1. tetragonal Sc₂FePtC (scandium iron platinum carbide) in P4/mmm: r²SCAN (remark: metallic, and in good metals electrons carry most of the heat) bulk modulus divided by modulus of rigidity 1.93, longitudinal sound velocity 5.50 km/s, transverse elastic wave velocity vt 3.04 km/s, Debye velocity 3.39 km/s, Debye temperature 409 K, κL,min 1.1 W/m-K
2. hexagonal MgCuP (magnesium copper phosphide) in P6₃mc: r²SCAN bulk modulus divided by modulus of rigidity 2.13, longitudinal sound velocity 5.95 km/s, transverse elastic wave velocity vt 3.20 km/s, Debye velocity 3.57 km/s, Debye temperature 432 K, κL,min 1.1 W/m-K
3. monoclinic antimony trisulfide (Sb₂S₃) in P2₁/c: r2SCAN+rVV10 bulk modulus divided by modulus of rigidity 1.41, longitudinal sound velocity 3.00 km/s, transverse elastic wave velocity vt 1.81 km/s, Debye velocity 2.00 km/s, Debye temperature 201 K, κL,min 0.42 W/m-K; vs observed: Sb2S3 (phase not stated): Debye temperature = 310 K (80 K)
4. rhombohedral Ba-Ni-Pt compound Ba₂NiPt in R3m: r2SCAN+rVV10 (remark: metallic, and in good metals electrons carry most of the heat) bulk modulus divided by modulus of rigidity 3.55, longitudinal sound velocity 2.30 km/s, transverse elastic wave velocity vt 1.04 km/s, Debye velocity 1.17 km/s, Debye temperature 107 K, κL,min 0.23 W/m-K